Crystal, Symmetry, Case, Theory, Calculated minimum direct band gap [eV], experiment
K2CdF2Cl2, P4/mmm, -, PBE0, 6.236, -
hexagonal Y2O3, No. 164, "[11-20], [0001] shear strain component = +3%", HSE06@PBE, 6.334, unstrained Y2O3 (Ia-3): band gap = 5.5 eV